compound	system	method	remark	result
a 6-layer stack of WS2 in AbA BcB CaC BcB CaC BcB stacking	sites lettered from the bottom, anions in capitals	DFT-LDA	not checked against measurements	mean electrostatic potential at layer 2's atoms minus layer 1's (from the bottom) -67.1 mV; mean electrostatic potential at layer 3's atoms minus layer 2's (from the bottom) -77.8 mV; mean electrostatic potential at layer 4's atoms minus layer 3's (from the bottom) 76.7 mV; mean electrostatic potential at layer 5's atoms minus layer 4's (from the bottom) -76.8 mV; mean electrostatic potential at layer 6's atoms minus layer 5's (from the bottom) 66.0 mV
4-layer GaSe with AbbA CaaC AccA CaaC stacking	bottom-up stacking notation, uppercase anions	r2SCAN+rVV10	not checked against measurements	mean electrostatic potential at layer 2's atoms minus layer 1's (from the bottom) 25.8 mV; electron transfer upward from layer 1 to layer 2 -0.72 ×10¹² cm⁻²; mean electrostatic potential at layer 3's atoms minus layer 2's (from the bottom) 0.2 mV; electron transfer upward from layer 2 to layer 3 0.00 ×10¹² cm⁻²; mean electrostatic potential at layer 4's atoms minus layer 3's (from the bottom) -7.9 mV; electron transfer upward from layer 3 to layer 4 0.06 ×10¹² cm⁻²
5-layer stack of H-MoTe2 in AbA BcB CaC BcB AbA stacking	bottom-up stacking notation, uppercase anions	rev-vdW-DF2 with spin-orbit coupling	not checked against measurements	mean electrostatic potential at layer 2's atoms minus layer 1's (from the bottom) -49.7 mV; mean electrostatic potential at layer 3's atoms minus layer 2's (from the bottom) -55.1 mV; mean electrostatic potential at layer 4's atoms minus layer 3's (from the bottom) 55.1 mV; mean electrostatic potential at layer 5's atoms minus layer 4's (from the bottom) 49.7 mV
5-layer stack of InSe in AbbA BccB CaaC AbbA CaaC stacking	bottom-up stacking notation, uppercase anions	HSE06 on r2SCAN+rVV10 geometries	not checked against measurements	mean electrostatic potential at layer 2's atoms minus layer 1's (from the bottom) 14.4 mV; mean electrostatic potential at layer 3's atoms minus layer 2's (from the bottom) 1.7 mV; mean electrostatic potential at layer 4's atoms minus layer 3's (from the bottom) -0.7 mV; mean electrostatic potential at layer 5's atoms minus layer 4's (from the bottom) -13.6 mV